Task: estimate the DFT (PBEsol) result for Ca3MgOF6 in No. 31.
Answer: mean electron effective mass 0.53 electron masses

Task: estimate the DFT (PBE) result for the BiSb (010) surface in No. 11 (13.4 Å film).
Answer: surface energy 0.4 J/m²

Task: estimate the HSEsol result for the marcasite-type RuSb2 (010) surface (13.3 Å film) (remark: doubtful: the step to a band edge, which was taken from another method's bands, may not hold here).
Answer: electron affinity 4.8 eV

Task: estimate the DFT-LDA result for a 2D sheet of CdSnI3Br in No. 8 (2 layers) (remark: doubtful).
Answer: ionization potential 6.1 eV

Task: estimate the DFT (PBE) result for the Li2MnCoAs2 (001) surface in No. 115 (12.4 Å film) (remark: doubtful).
Answer: work function 2.9 eV

As measured, ZrO2 (phase not stated) has an electron affinity of 2.4 eV.
Q: What does DFT (PBE) give for the monoclinic ZrO2 (001) surface (10.6 Å film) (remark: doubtful: a label or description may not fit the structure that was computed)?
A: The electron affinity is 3.2 eV.

Q: What does PBE0 give for AlIn3N4 in No. 215?
A: The theoretical band gap is 2.2 eV.

In experiments on InSe (phase not stated), the formation enthalpy is -28 kcal/mol (298 K).
Task: estimate the r2SCAN+D3(BJ)-ATM result for beta-InSe in P63/mmc.
Answer: formation energy -0.7 eV per atom

Measurements on undoped ZnSe0.5Te0.5 (alloy, F-43m) find a band gap of 2.3 eV.
Task: estimate the DFT (PBEsol) result for Br_Te in Zn2SeTe in No. 156 (1 in 9).
Answer: theoretical widest gap near the Fermi level 0.617 eV and theoretical gap between filled and empty levels 0.000 eV

Task: estimate the DFT-LDA result for LaCo2Ge in No. 166.
Answer: lattice constant a 4.043 Å, lattice constant c 14.28 Å, density 8.117 g/cm³, mean distance to the nearest neighbour 2.447 Å and mean distance from Co to its 7 nearest neighbours 2.439 Å

As measured, SiO2 (amorphous) has an electron affinity of 0.9 eV (300 K, approximate).
Q: What does DFT (PBEsol) give for the (0001) surface of α-quartz SiO2 in P3121 (12.7 Å film)?
A: The electron affinity is 4.7 eV.

Task: estimate the rev-vdW-DF2 result for a 2D sheet of 3R-MoSe2 in No. 160 (1 layer).
Answer: cleavage energy 0.4 J/m²

Task: estimate the DFT (PBEsol) result for CoNi3Al4 in No. 229.
Answer: density 6.118 g/cm³, mean distance to the nearest neighbour 2.472 Å, lattice constant a 5.710 Å, mean distance from Co to its 8 nearest neighbours 2.472 Å and mean distance from Ni to its 8 nearest neighbours 2.472 Å

Q: What does DFT (PBE) give for the (100) surface of Si3GeSn2 in Imm2 (4.1 Å film, hydrogen-capped)?
A: The electron affinity is 3.3 eV.

Task: estimate the rVV10 result for a 2D sheet of SnCuO2 in No. 99 (2 layers).
Answer: mean distance to the nearest neighbour 2.040 Å and height between the outermost atoms 5.996 Å

Task: estimate the DFT-LDA result for Cl_S (next to 3 Mo) in TaMoS4 in No. 187 (1 in 16).
Answer: density of states within about 0.4 eV of the Fermi level 0.405 states/eV per atom

Q: What does DFT-LDA give for the VTaO4 (100) surface in No. 65 (6.6 Å film)?
A: The work function is 4.8 eV.

Q: What does DFT (PBEsol) give for the Li2MnO2F (010) surface in No. 9 (8.7 Å film) (remark: doubtful: the gap is so narrow that the bands may be crossed or inverted)?
A: The theoretical band gap is 0.1 eV.

Task: estimate the DFT-LDA result for a neutral Sn vacancy (4-fold site) in Sn2Si3C2Ge3 in Cm (30-atom cell, from the pure elements).
Answer: formation energy -0.7 eV

Task: estimate the BLYP result for the GeSiP2 (010) surface in No. 8 (6.9 Å film).
Answer: ionization potential 4.7 eV

Task: estimate the DFT (PBE) result for the SrAuBi (11-20) surface in No. 194 (4.9 Å film).
Answer: electron affinity 3.1 eV

Task: estimate the PBE+D3(BJ) result for As_Te (4-fold site) in NaAlTe2 in No. 38 (1 in 18).
Answer: density of states within about 0.4 eV of the Fermi level 0.342 states/eV per atom

Task: estimate the DFT (PBEsol) result for the In2Ga3As4Sb (11-20) surface in No. 160 (6.3 Å film).
Answer: electron affinity 4.7 eV

Task: estimate the rev-vdW-DF2 result for Ta substituting for Hf (next to 6 Te) in HfSeTe in P-6m2 (25% Ta).
Answer: density of states within about 0.4 eV of the Fermi level 0.533 states/eV per atom

Task: estimate the optB88-vdW result for Ge4TeSe3 in No. 160.
Answer: formation energy -0.2 eV per atom

Task: estimate the DFT (PBEsol) result for Sn3GeSi4C8 in No. 160.
Answer: volume 13 Å³ per atom

Task: estimate the PET-OMAD-S (machine-learned potential) result for the MgSn2O3 (010) surface in No. 11 (6.0 Å film).
Answer: surface energy 0.6 J/m²

Task: estimate the MS2 result for a 2D sheet of Al4TeSeO2 (remark: doubtful: it includes the strain energy of another functional's geometry).
Answer: formation energy -1.3 eV per atom

Task: estimate the HSE06@PBE result for a sheet of AgInI4 in P2/m (3 layers).
Answer: theoretical band gap 1.4 eV

Q: What does PW91 give for Ga_Sn in Cu2ZnSnS4 in No. 82 (1 in 4)?
A: The theoretical widest gap near the Fermi level is 0.347 eV and the theoretical gap between filled and empty levels is 0.000 eV.

Q: What does SevenNet-0 (machine-learned potential) give for Pb4HfNbTi2O12 in No. 38?
A: The bulk modulus is 101 GPa.

Q: What does PET-OMat-S (machine-learned potential) give for the Mo2Fe (001) surface in No. 69 (12.9 Å film)?
A: The surface energy is 2.9 J/m².